First-principles data

We ran TASK on r2SCAN+rVV10 geometries on a zero-bias junction of FE Hf0.5Zr0.5O2(001) (Pca2_1) with Ti-terminated TiN(111) on both sides (8 cation planes thick, ordered alloy, rock-salt TiN strained to fit the film, abrupt single-domain model, polarization counted from cubic fluorite, with 1 O removed for each outermost cation at its top interface, at the bottom electrode) (remark: the same calculation in r2SCAN+rVV10 missed its lab check; a band edge is near the Fermi level in r2SCAN+rVV10, so carriers may spill into the film; includes any change in the interface's bonding) and found that its Φ_n(P away from electrode) − Φ_n(P toward electrode) is 0.38 eV.
We ran PBEsol on r2SCAN+rVV10 geometries on a shorted capacitor of wurtzite AlN (0001) between Al(001) electrodes (8 cation planes thick, fcc Al strained to fit the film, abrupt single-domain model) (remark: the same calculation in r2SCAN+rVV10 missed its lab check; an electrode reconstructed; includes any change in the interface's bonding) and found that its Φ_n(P away from electrode) − Φ_n(P toward electrode) is -0.02 eV.
When a shorted capacitor of wurtzite Al0.75Sc0.25N (0001) between B-ended TiB2(0001) electrodes (8 cation planes thick, ordered alloy with zigzag chains of the rarer cation, AlB2-type TiB2 strained to fit the film, abrupt single-domain model) is calculated with RPBE on r2SCAN+rVV10 geometries (remark: the same calculation in r2SCAN+rVV10 missed its lab check; the electrode is strained by up to 6.8%; includes any change in the interface's bonding), the Φ_n(P away from electrode) − Φ_n(P toward electrode) is -1.24 eV.
We ran r2SCAN+rVV10 on a hexagonal wurtzite Al0.67Sc0.33N(0001) slab between the Al-terminated (001) surfaces of two RhAl electrodes shorted together (8 cation monolayers, alloy ordered with zigzag chains of the minor cation, misfit taken up by straining the CsCl-type RhAl, atomically abrupt interfaces, no domain walls) (remark: this method missed its lab check; the electrode is strained by up to 5.3%; includes any change in the interface's bonding) and found that its Φ_n(P away from electrode) − Φ_n(P toward electrode) is -1.12 eV, its change in electron Schottky barrier height on polarization reversal, scaled to a thick film (P away from minus toward the electrode) is -1.03 eV and its λ_eff is -0.043 angstrom.
When a wurtzite-phase Al0.75Sc0.25N(0001) layer between two tungsten (110) contacts held at the same potential (8 cation layers thick, ordered alloy with zigzag minority-cation chains, bcc W strained to match the film, abrupt interfaces, single domain) is calculated with r2SCAN+rVV10 (remark: this method missed its lab check; the electrode is strained by up to 6.7%; includes any change in the interface's bonding), the Φ_n(P away from electrode) − Φ_n(P toward electrode) is -0.90 eV, the change in electron Schottky barrier height on polarization reversal, scaled to a thick film (P away from minus toward the electrode) is -0.86 eV and the λ_eff is -0.032 angstrom.
When a shorted capacitor of polar (Pca21) HfO2 (111) between Rh(111) electrodes (6 cation planes thick, fcc Rh strained to fit the film, abrupt single-domain model, polarization counted from cubic fluorite) is calculated with TASK on r2SCAN+rVV10 geometries (remark: the same calculation in r2SCAN+rVV10 missed its lab check; includes any change in the interface's bonding), the Φ_n(P away from electrode) − Φ_n(P toward electrode) is -0.10 eV.
When the short-circuited Mo/o-ZrO2/Mo heterostructure (polar Pca2_1 phase, all layers (111)-oriented) (monodomain film of 6 cation layers, body-centered cubic molybdenum strained to match it, abrupt interfaces, cubic fluorite as the nonpolar reference) is calculated with PBEsol with a finer k-mesh on r2SCAN+rVV10 geometries (remark: the same calculation in r2SCAN+rVV10 missed its lab check; the electrode is strained by up to 6.8%; includes any change in the interface's bonding), the Φ_n(P away from electrode) − Φ_n(P toward electrode) is -0.27 eV.
When an MFM capacitor at V = 0 (film: Pca21 Hf0.5Zr0.5O2 (001), both electrodes: W (110)) (monodomain layer 8 cation planes thick, ordered cation sublattice, -1% strain along both in-plane axes, abrupt junctions, bcc W strained to be commensurate with the layer, P taken as the difference from cubic fluorite) is calculated with RPBE on r2SCAN+rVV10 geometries (remark: the same calculation in r2SCAN+rVV10 missed its lab check; includes any change in the interface's bonding), the Φ_n(P away from electrode) − Φ_n(P toward electrode) is -0.20 eV.
We ran RPBE on r2SCAN+rVV10 geometries on a wurtzite-phase Al0.67Sc0.33N(0001) layer between two platinum (111) contacts held at the same potential (8 cation planes thick, ordered alloy with zigzag chains of the rarer cation, fcc Pt strained to fit the film, abrupt single-domain model, with 2/3 N added for each outermost cation at its top interface, at the bottom electrode) (remark: the same calculation in r2SCAN+rVV10 missed its lab check; an electrode reconstructed; includes any change in the interface's bonding) and found that its Φ_n(P away from electrode) − Φ_n(P toward electrode) is -0.30 eV.
When an MFM capacitor at V = 0 (film: Pca21 Hf0.5Zr0.5O2 (001), both electrodes: Mo (110)) (monodomain ferroelectric 6 cation layers thick, bcc Mo strained to be commensurate with it, ordered cation sublattice, sharp interfaces, zero of polarization at cubic fluorite) is calculated with PBEsol on r2SCAN+rVV10 geometries (remark: the same calculation in r2SCAN+rVV10 missed its lab check; the film is so thin that its interfaces distort its middle; includes any change in the interface's bonding), the Φ_n(P away from electrode) − Φ_n(P toward electrode) is 0.14 eV.
When a shorted capacitor of polar (Pca21) Hf0.5Zr0.5O2 (001) between Si-ended CoSi2(001) electrodes (6 cation planes thick, ordered alloy, fluorite-type CoSi2 strained to fit the film, abrupt single-domain model, polarization counted from cubic fluorite) is calculated with TASK on r2SCAN+rVV10 geometries (remark: the same calculation in r2SCAN+rVV10 missed its lab check; the electrode is strained by up to 5.1%; the film is so thin that its interfaces distort its middle; includes any change in the interface's bonding), the Φ_n(P away from electrode) − Φ_n(P toward electrode) is 0.05 eV.
We ran r2SCAN+rVV10 on a shorted capacitor of wurtzite Al0.67Sc0.33N (0001) between Si-ended NiSi2(111) electrodes (8 cation planes thick, ordered alloy with zigzag chains of the rarer cation, fluorite-type NiSi2 strained to fit the film, abrupt single-domain model) (remark: this method missed its lab check; includes any change in the interface's bonding) and found that its Φ_n(P away from electrode) − Φ_n(P toward electrode) is -0.13 eV, its change in electron Schottky barrier height on polarization reversal, scaled to a thick film (P away from minus toward the electrode) is -0.13 eV and its λ_eff is -0.005 angstrom.
We ran r2SCAN+rVV10 on a wurtzite-phase AlN(0001) layer between two copper (111) contacts held at the same potential (8 cation layers thick, fcc Cu strained to match the film, abrupt interfaces, single domain) (remark: this method missed its lab check; includes any change in the interface's bonding) and found that its Φ_n(P away from electrode) − Φ_n(P toward electrode) is 0.39 eV, its change in electron Schottky barrier height on polarization reversal, scaled to a thick film (P away from minus toward the electrode) is 0.40 eV and its λ_eff is 0.013 angstrom.
We ran PBEsol on r2SCAN+rVV10 geometries on a wurtzite-phase Al0.67Sc0.33N(0001) layer between two aluminum (111) contacts held at the same potential (8 cation planes thick, ordered alloy with zigzag chains of the rarer cation, fcc Al strained to fit the film, abrupt single-domain model, with 1/3 N added for each outermost cation at its top interface, at the top electrode) (remark: the same calculation in r2SCAN+rVV10 missed its lab check; an electrode reconstructed; includes any change in the interface's bonding) and found that its Φ_n(P away from electrode) − Φ_n(P toward electrode) is -0.02 eV.
We ran PBEsol with a finer k-mesh on r2SCAN+rVV10 geometries on an MFM capacitor at V = 0 (film: Pca21 Hf0.5Zr0.5O2 (111), both electrodes: Ru (0001)) (t_FE = 10 cation layers, ordered cations, hcp-Ru strained to the FE lattice, abrupt monodomain model, P vs. cubic fluorite) (remark: the same calculation in r2SCAN+rVV10 missed its lab check; includes any change in the interface's bonding) and found that its Φ_n(P away from electrode) − Φ_n(P toward electrode) is -0.20 eV.
We ran LDA on r2SCAN+rVV10 geometries on a shorted capacitor of wurtzite AlN (0001) between Hf-ended HfN(111) electrodes (8 cation planes thick, rock-salt HfN strained to fit the film, abrupt single-domain model) (remark: the same calculation in r2SCAN+rVV10 missed its lab check; includes any change in the interface's bonding) and found that its Φ_n(P away from electrode) − Φ_n(P toward electrode) is -1.54 eV.
We ran r2SCAN+rVV10 on a shorted capacitor of polar (Pca21) Hf0.5Zr0.5O2 (001) between Ta-ended TaN(111) electrodes (8 cation planes thick, ordered alloy, rock-salt TaN strained to fit the film, abrupt single-domain model, polarization counted from cubic fluorite) (remark: this method missed its lab check; an electrode reconstructed; includes any change in the interface's bonding) and found that its Φ_n(P away from electrode) − Φ_n(P toward electrode) is -0.64 eV, its change in electron Schottky barrier height on polarization reversal, scaled to a thick film (P away from minus toward the electrode) is -0.56 eV and its λ_eff is -0.045 angstrom.
We ran LDA on r2SCAN+rVV10 geometries on a short-circuited SrRuO3/BaTiO3/SrRuO3 (001) capacitor with a tetragonal P4mm film and SrO-terminated electrodes (monodomain ferroelectric of 17 cation planes with TiO2 terminations, biaxially strained by -3%, cubic-perovskite-type SrRuO3 epitaxially strained to it, atomically sharp interfaces) (remark: the same calculation in r2SCAN+rVV10 missed its lab check; sensitive to spin; carriers spilled into the film in r2SCAN+rVV10, so barriers and fields reflect a pinned band edge, not the interface; includes any change in the interface's bonding) and found that its Φ_n(P away from electrode) − Φ_n(P toward electrode) is 1.27 eV.
When a wurtzite-phase AlN(0001) layer between two tantalum (111) contacts held at the same potential (8-cation-layer monodomain film, abrupt interfaces, body-centered cubic tantalum strained to match) is calculated with r2SCAN+rVV10 (remark: this method missed its lab check; an electrode reconstructed; includes any change in the interface's bonding), the Φ_n(P away from electrode) − Φ_n(P toward electrode) is -0.10 eV, the change in electron Schottky barrier height on polarization reversal, scaled to a thick film (P away from minus toward the electrode) is -0.10 eV and the λ_eff is -0.003 angstrom.
When a short-circuited SrRuO3/PbTiO3/SrRuO3 (001) capacitor with a tetragonal P4mm film and SrO-terminated electrodes (monodomain ferroelectric of 17 cation planes with TiO2 terminations, biaxially strained by -3%, cubic-perovskite-type SrRuO3 epitaxially strained to it, atomically sharp interfaces) is calculated with TASK on r2SCAN+rVV10 geometries (remark: the same calculation in r2SCAN+rVV10 missed its lab check; sensitive to spin; carriers spilled into the film in r2SCAN+rVV10, so barriers and fields reflect a pinned band edge, not the interface; includes any change in the interface's bonding), the Φ_n(P away from electrode) − Φ_n(P toward electrode) is 3.19 eV.
When a shorted capacitor of tetragonal (P4mm) BaTiO3 (001) between Pt(001) electrodes (21 cation planes thick, ending in TiO2, fcc Pt strained to fit the film, abrupt single-domain model) is calculated with PBEsol on r2SCAN+rVV10 geometries (remark: the same calculation in r2SCAN+rVV10 missed its lab check; carriers spilled into the film in r2SCAN+rVV10, so barriers and fields reflect a pinned band edge, not the interface; includes any change in the interface's bonding), the Φ_n(P away from electrode) − Φ_n(P toward electrode) is 0.52 eV.
We ran PBEsol on r2SCAN+rVV10 geometries on a shorted capacitor of polar (Pca21) ZrO2 (001) between Co-ended CoSi2(001) electrodes (8 cation planes thick, fluorite-type CoSi2 strained to fit the film, abrupt single-domain model, polarization counted from cubic fluorite) (remark: the same calculation in r2SCAN+rVV10 missed its lab check; includes any change in the interface's bonding) and found that its Φ_n(P away from electrode) − Φ_n(P toward electrode) is -1.00 eV.
We ran r2SCAN+rVV10 on a metal–ferroelectric–metal stack (P4mm BaTiO3 (001) film, CoAl (001) electrodes with Co termination, short-circuited) (16 cation planes thick, ending in TiO2 below and BaO above, CsCl-type CoAl strained to fit the film, abrupt single-domain model, at the bottom electrode) (remark: this method missed its lab check; carriers spilled into the film in r2SCAN+rVV10, so barriers and fields reflect a pinned band edge, not the interface; sensitive to spin; includes any change in the interface's bonding) and found that its Φ_n(P away from electrode) − Φ_n(P toward electrode) is 0.54 eV, its change in electron Schottky barrier height on polarization reversal, scaled to a thick film (P away from minus toward the electrode) is 0.73 eV and its λ_eff is 0.094 angstrom.
We ran PBEsol on r2SCAN+rVV10 geometries on a short-circuited Pt(001)/PbTiO3(001)/Pt(001) capacitor with a tetragonal P4mm film (single-domain PbO-terminated slab at -3% biaxial misfit strain, 17 cation layers thick, fcc Pt constrained to the slab's in-plane lattice, abrupt contacts) (remark: the same calculation in r2SCAN+rVV10 missed its lab check; a band edge may be pinned at the Fermi level; includes any change in the interface's bonding) and found that its Φ_n(P away from electrode) − Φ_n(P toward electrode) is 0.72 eV.